Computed values

Within r²SCAN, K3Ca12Bi4Se3I3Br6 (Pm-3n, #223) is found to have a net magnetization of 0.00 μ_B/atom.
Within r²SCAN, NiTi7O16 (P-4m2) is found to have a net magnetization of 0.00 μ_B/atom.
Within r²SCAN, Ga9As8N (P1, #1) is found to have a net magnetization of 0.00 μ_B/atom.
TaSi2N4 (P6_3/mmc, #194) was studied in r²SCAN, where its net magnetization equals 0.00 μ_B/atom.